Computed values

rhombohedral As2 Pb1 Si1 [R3m]; LDA; electronic DOS in a window of about ±0.2 eV centered on the Fermi energy 0.459 states/eV per atom; Fermi velocity averaged over the Fermi surface 6.524 10⁵ m/s
InAsNi2O6 [R3], on the lattice of InSbNi2O6; HSEsol; calculated lowest direct bandgap 2.274 eV; highest spin moment of any atom 1.698 μB
trigonal S2 Se2 Ta1 W1 [P3m1], (0001) biaxial strain, ε∥ = +1.5%, ε⊥ = 0; vdW-DF-C09 (remark: doubtful: the average over energy may be far from the value at the Fermi level itself, and can even change the other way); electronic DOS in a window of about ±0.2 eV centered on the Fermi energy 0.453 states/eV per atom
CaSb2TiS6 [R3]; PBE; atomic volume 24 Å³/atom